* bond scission of adsorbed SiIN(CH3)2 that gives N(CH3)2* and SiI* on the Si-terminated (110) surface of Mo5Si3: rev-vdW-DF2 TS N···Si distance (bond cleavage) 2.50 Å, transition-state imaginary-mode wavenumber with immobile slab atoms, sign dropped 133 cm⁻¹, q_ads(TS), net Bader charge -0.58 e, ΔZPE‡ (forward) -0.01 eV